harmonic transition-state theory on RPBE//rev-vdW-DF2 gives the reaction Al(N(CH3)2)(CH3)2* → Al(N(CH3)2)(CH3)* + CH3* on Mo(110) (remark: no saddle, as the path falls straight to the products) a log10 of the site-normalized backward rate constant in s⁻¹ at unit coverages, 300 °C of 7.5 and a log10 of the reactive sticking coefficient at 300 °C of 0.0.

rev-vdW-DF2 predicts that interstitial N in the subsurface of Al-terminated Al3Ta(110) (1.4 N atoms/nm², lowest-energy site within 2.15 Å below the surface) (remark: this method missed its lab check on pure metals) has an energy of absorption per N atom from NH3 gas with release of 3/2 H2 gas (negative if exothermic) of 0.90 eV and a relative energy vs. surface N of 0.94 eV.

HSE06 (relaxed in HSE06) predicts that F_O in amorphous In-Ga-Zn-O (In:Ga:Zn = 3:1:1) (O site with initial bond lengths O–Zn 1.96, 2.06, 2.14 Å and O–In 2.08 Å, Fermi level at the CBM, chemical potentials from ½F2 and ½O2) (remark: a learned potential made the glass; not checked against measurements; one site in one model; the ion has left its site, so it's more like an interstitial near a neutral vacancy) has a ΔEf (charge -1) of 0.09 eV.

r2SCAN on r2SCAN+rVV10 geometries gives an O atom (in C7H5O2Ru; bonded to C, and to Ru of the surface; one of 2 alike) of reacted RuCpEt(CO)2 (split into C7H5O2Ru (on Ru) and C2H5 (on Ru)) on Ru(0001), with a quarter layer of O in hcp hollows (2×2) (coverage 0.99 per nm²) (remark: other products may be lower) an atoms-in-molecules (AIM) charge on O in the ground state of -1.13 e, a Bader charge of O with the core hole (hole charge included) of -0.75 e and a Bader electron gain ΔN of the adsorbate in response to core ionization (overestimates the transferred charge) of 0.86.

ωB97M-V/SMD//B3LYP-D4 predicts that the aqueous cleavage of the Si-Sb bond of SiH2(OH)-SbH2 (a cluster model of antimony-doped silicon) by HF2⁻ (3 further explicit waters, etchant at 1 mol/L, associative path) (remark: this method missed its lab check) has a Gibbs free energy of the reactant complex relative to the separated reactants at 25 °C of 16.2 kJ mol⁻¹, a free energy of intermediate 1 (adduct) at 25 °C with respect to the separated reactants of 31.9 kJ mol⁻¹, a relative free energy of the bond-cleaved second intermediate bearing a new group on its center (25 °C, sum of isolated reactants set to zero) of 12.9 kJ mol⁻¹, a relative Gibbs energy of the third transition state (hydrogen transfer, 25 °C, separated reactants = 0) of 29.2 kJ mol⁻¹ and a relative Gibbs energy of the post-reaction complex (25 °C, separated reactants as zero) of -81.6 kJ mol⁻¹.

ωB97M-V/SMD//B3LYP-D4 with no outer waters predicts that the neutral complex [Zn(C3H5NO2S)(H2O)2] in water (distorted trigonal bipyramidal, singlet, ligand bound by 1 amine N, 1 carboxyl O and 1 thiol S; ligand, in any protonation state: L-cysteinate) has a highest occupied molecular orbital (HOMO) energy of -8.055 eV, an ε_LUMO (orbital may be diffuse) of 0.464 eV, a solvation free energy (continuum model) of -209.3 kJ mol⁻¹ and a molecular electric dipole moment of 17.08 D.

r2SCAN-D4/SMD//B3LYP-D4 gives Si–N bond cleavage in SiF3-NHSiH3 (a silicon nitride cluster model) by OH⁻ with N(CH3)4⁺ in aqueous solution (associative route in 1 M pre-associated etchant with 3 extra explicit solvent waters) (remark: this method missed its lab check; the change with temperature is unreliable; ωB97M-V's Si-N barriers are far below those from measured etch rates) a log10 of the per-bond transition state theory rate in s⁻¹ at 80 °C with 1 M preformed etchant complex of 5.7.

HSE06 at r2SCAN's lattice gives interstitial H next to interstitial H in θ-Al2O3 (space group C2/m) (charge 0, Cs symmetry) a H–H bond length at the defect of 0.738 angstrom.

RPBE ΔSCF on r2SCAN+rVV10 geometries gives a C atom (bonded to 3 H and Si) of intact adsorbed SiMeCl3 on clean NiSi(010) (Pnma setting, b the shortest axis) (surface concentration Γ = 0.89 nm⁻²) (remark: not checked against measurements; the thin slab distorts; the surface is metastable, as it has a lower form; at best metastable, as a reacted form is lower) a core-level C 1s binding-energy shift (relative to C bonded to 3 H and Si in gaseous SiMeCl3, after adding the adsorbate-free surface's work function) of -1.87 eV.

r2SCAN+rVV10 on rescaled rev-vdW-DF2 geometries predicts that substitutional Hf at the Mo site 4.6 Å below the Si-terminated (10-11) surface of hexagonal MoSi2 (remark: the same calculation in rev-vdW-DF2 missed its lab check on pure metals) has an E_f(Hf_Mo) with respect to solid Hf and Mo of 0.29 eV.

HSE06//r2SCAN+rVV10 gives bare Si0.5Ge0.5(100), with buckled dimers (p(2×2)) (remark: one random arrangement of the alloy; a thin slab's edges, which may be those of its other face) an EV relative to E_vac of -5.41 eV and a vacuum-aligned conduction band minimum of -4.60 eV.

r²SCAN gives an O atom (bonded to 1 In, 1 Ga and 2 Zn; 3.37 Å from the defect) at an O vacancy (charge 0; the missing O was bonded to 1 Ga and 3 Zn; nearest metals Zn at 1.5 Å, Ga at 1.5 Å, Zn at 2.0 Å, Zn at 2.3 Å and Zn at 3.4 Å) in amorphous InGaZnO_x (In/Ga/Zn molar ratio 1/3/6) (remark: not checked against measurements; a learned potential made the glass; with the core hole its sign may differ) an initial-state ΔBE(O 1s) vs. the O mean in the defect-free film of -0.04 eV and an initial-state chemical shift of the O 1s XPS binding energy from the same atom's defect-free value of 0.02 eV.

CCSD(T)//ωB97X-D3(BJ) predicts that the gas-phase dissociative ionization e⁻ + SiMe2(nPr) → SiMe(nPr) + CH3⁺ + 2 e⁻ (remark: not checked against measurements) has a reaction threshold energy from thermochemistry at 0 K of 12.44 eV.

RPBE-D3//r2SCAN+rVV10 predicts that SiH3(NMe2) adsorbed on bare monoclinic HfO2(-111) (coverage 0.76 per nm², intact) (remark: not checked against measurements) has an Ead (negative values indicate attraction to the surface) of -1.27 eV.

transition-state theory on HSE06-D3(BJ)//r2SCAN+rVV10 gives the reaction GeCl4(g) → GeCl3* + Cl* (dissociative adsorption) at two neighbouring top atoms (bare Si and bare Si) on otherwise hydrogen-covered silicon (111) surface (1.15 nm² supercell) (remark: r2SCAN+rVV10 missed its lab check on barriers) a log10 of the rate in s⁻¹ per unoccupied site for gas-phase reactant at 1 Torr crossing the barrier at 600 °C of 4.2, a log10 of the rate in s⁻¹ per unoccupied site for gas-phase reactant at 1 Torr crossing the barrier at 800 °C of 4.0, a log10 of the rate in s⁻¹ per unoccupied site for gas-phase reactant at 1 Torr crossing the barrier at 1000 °C of 3.9, a log10 k (s⁻¹) for barrier crossing from the adsorbed state, 400 °C of 11.6, a log10 k (s⁻¹) for barrier crossing from the adsorbed state, 600 °C of 11.9 and a log10 k (s⁻¹) for barrier crossing from the adsorbed state, 800 °C of 12.1.

ωB97M-V//ωB97X-D3(BJ) gives the gas-phase dissociation PdH(acac)⁻ → Pd(acac)⁻ + H (acac: acetylacetonato) (remark: not checked against measurements) a 0 K dissociation energy of 3.04 eV.

ωB97X-D3(BJ) gives the transition state of the gas-phase oxygen transfer Pt(CH3)2 + N2O → PtO(CH3)2 + N2 (singlet path) an unsigned imaginary frequency νi of 824 cm^-1, an internuclear distance R(Pt–N) of the additional bond between the two reactant fragments of 3.13 angstrom, a MBO(Pt–N) for the additional bond between reactants 1 and 2 of 0.14 and a total Hirshfeld charge of the reactant 1 fragment of 0.06 e.

RPBE//r2SCAN+rVV10 gives HCl-treated bixbyite In2O3(111) (bare before treatment, 6.8 HCl/nm² adsorbed) (1.78 nm² supercell) (remark: a rebuilt layer, which a real surface needn't reach) an E_vac(modified) − E_vac(unmodified), each relative to the potential deep in the slab of 1.45 eV.

LDA gives vacancy-compensated Er-doped Pca2₁ ZrO2, Er on 12.5% of cation sites and vacancies on 3.12% of O sites (stress-free, one Zr28Er4O62 SQS, monodomain, 1 = long axis, 3 = polarization direction with fluorite as the nonpolar reference) (remark: not checked against measurements; a more distorted form of the stress-free polar phase is lower) an elastic tensor component C11 of 348 GPa, an elastic tensor component C22 of 374 GPa, an elastic tensor component C33 of 383 GPa, an elastic tensor component C23 of 141 GPa, an elastic tensor component C13 of 134 GPa and an elastic tensor component C12 of 160 GPa.

ωB97M-V//ωB97X-D3(BJ) gives gaseous Mo(OSi(NH2)3)Cl4 a spin multiplicity M of the ground electronic state of 2.

r²SCAN predicts that an O atom (bonded to 2 Ga and 1 Zn; 3.07 Å from the defect) at interstitial H (charge -1; as a hydroxyl; nearest metals Ga at 2.4 Å, Ga at 2.5 Å, Zn at 2.5 Å, Zn at 3.2 Å and In at 3.4 Å) in reduced-density amorphous InGaZnO4 (ρ = 4.75 g cm⁻³) (remark: such values missed their lab check; a learned potential made the glass; metals trap two of the electrons, and in HSE06 such forms are almost never as stable as charge +1; includes a lasting rearrangement of the glass) has an electric quadrupole coupling constant C_Q of the O-17 nucleus of 5.21 MHz and an electric field gradient asymmetry parameter of 0.53.

RPBE//rev-vdW-DF2 predicts that the elementary step cyclo[CCHCH(O)CHCHCH]* → cyclo[CCCH(O)CHCHCH]* + H* on the Rh(211) surface (remark: not checked against measurements) has a reaction energy with each species adsorbed separately of -0.24 eV.

transition-state theory on HSE06-D3(BJ)//r2SCAN+rVV10 predicts that the reaction [C4H9O3P]H* + HfCl4 → [C4H9O3P]HfCl3* + HCl at a full inhibitor layer of butylphosphonic acid (bound by BuPO3H2 + OH* → PC4H10O3* + H2O; 5.6 per nm²), less one molecule per cell, on Cu2O(100) with bridging OH at an areal density of 5.6/nm², standing in for copper's native oxide (lateral cell area 1.43 nm², under 10 Pa of gas) (remark: not checked against measurements; a chelated product may be lower; from a constrained structure, not a true saddle; the reference layer relaxed to a lower form; with estimated vibrations) has a lg(r_net / s⁻¹) per site, competing pathways excluded, T = 150 °C of -12.4, a lg(r_net / s⁻¹) per site, competing pathways excluded, T = 250 °C of -10.1 and a lg(r_net / s⁻¹) per site, competing pathways excluded, T = 350 °C of -8.4.

B2GP-PLYP-D3(BJ)//ωB97X-D3(BJ) gives the reaction WO2H(g) + e⁻ → WO2⁻(g) + H(g) (remark: not checked against measurements; spin-contaminated) a reaction threshold energy from thermochemistry at 0 K of 1.32 eV.